First-principles data

Calculations on the reaction MoOCl4 → MoOCl3* + Cl* on bare amorphous HfO2 substrate (cell footprint 1.19 nm²) with ωB97M-V//r²SCAN+rVV10 (remark: not checked against measurements; one patch of a glass that a learned potential made; other bonds change too) yield a ΔE, separated reactants → adsorbed products of -3.77 eV.
Calculations on the reaction B-N + H2 → B-H + H-N of one molecule with one B-N bond in amorphous sp²-bonded BN (at one 1.48 Å bond picked for a low transition state, with the attacked B bonded to 3 N, and the leaving N to 3 B at angles of 102° and 143° to the bond) with r²SCAN+rVV10 (remark: this method missed its lab check on reaction energies; the glass is a bond-switching model; other bonds change too) yield an energy of reaction from the separated gas molecule and glass, negative when energetically favored of -1.59 eV.